First-principles data

TiMoCo4Ag2 in P-4m2; DFT-PBEsol; density of states within about 0.2 eV of the Fermi energy 0.559 states/eV per atom